Crystal  Space group  System  Functional  Remark  Result
WCo8  I4/mmm, tetragonal  Ir atom occupying a Co lattice site (next to 10 Co and 2 W), substitution level 1/24  SevenNet-0 (machine-learned potential)  -  substitution energy E_sub 0.09 eV
MoSi7C8  P3m1, trigonal  -  GFN1-xTB (tight binding)  -  DOS within ~0.4 eV of EF 0.193 states/eV per atom; G_VRH 115.5 GPa; VRH-averaged elastic modulus E 286.5 GPa; C11 365.1 GPa; C12 120.5 GPa; C13 78.77 GPa
BaAgSn  P4/nmm, tetragonal  (100) face, 7.3 Å thick layer  BEEF-vdW  doubtful  DOS within ~0.2 eV of EF 0.893 states/eV per atom
RbK2TlCl4  P2/m, monoclinic  Br atom occupying a Cl lattice site (next to 3 K, 1 Rb and 2 Tl), substitution level 1/16  HSE06  -  unit cell dimension a 7.930 Å; unit-cell parameter b 4.580 Å; c-axis lattice parameter 7.961 Å; average bond length at the dopant site (6 nearest neighbors) 3.311 Å; volumetric strain based on volume per atom 0.906 %